Calculated properties

compound, space group, case, theory, remark, DOS within ~0.2 eV of E_F [states/eV per atom]
gold indium antimonide (AuIn₄Sb), "R3̄m, rhombohedral", "(112̄0) surface, slab thickness = 9.2 Å", DFT-r2SCAN, doubtful, 0.334
Pt-Pd-Al compound Pt₈PdAl₂, "C2/m, monoclinic", "(001) surface, slab thickness = 11.9 Å", vdW-DF3-opt2, -, 0.852